crystal; symmetry; functional; energy of formation [eV/atom]; experiment
ZrPt₃; I4/mmm; r2SCAN; -1.04; ZrPt3 (P63/mmc): formation enthalpy -552 kJ/mol, or -1.43 eV/atom (298 K)